V3Cr3W2 (space group R-3m)
functional: MACE-MPA-0 (machine-learned potential)
transverse elastic wave velocity in the polycrystal: 3.126 km s⁻¹
θD from elastic constants: 437.7 K

monoclinic Pd6MnNiS8 (space group P2/m)
functional: MACE-MPA-0 (machine-learned potential)
transverse elastic wave velocity in the polycrystal: 2.263 km s⁻¹
θD from elastic constants: 290.9 K

tetragonal Fe10B4GaGe (space group I422)
functional: MACE-MPA-0 (machine-learned potential)
transverse elastic wave velocity in the polycrystal: 3.643 km s⁻¹
θD from elastic constants: 558.7 K

cubic ordered PuSe0.75S0.25 (space group Pm-3m)
functional: MACE-MPA-0 (machine-learned potential)
transverse elastic wave velocity in the polycrystal: 1.976 km s⁻¹
θD from elastic constants: 224.6 K